Simulation summary

With r2SCAN, we obtain for a Ta-for-C substitution in 3C-SiC a closest tantalum–carbon distance, charge state +3 of 2.12 Å, a tantalum displacement from the lattice site in the +3 charge state of 1.36 Å, a closest tantalum–carbon distance, charge state +2 of 2.26 Å, a tantalum displacement from the lattice site in the +2 charge state of 1.12 Å, a closest tantalum–silicon distance, charge state +1 of 2.30 Å and a tantalum displacement from the lattice site in the +1 charge state of 0.95 Å.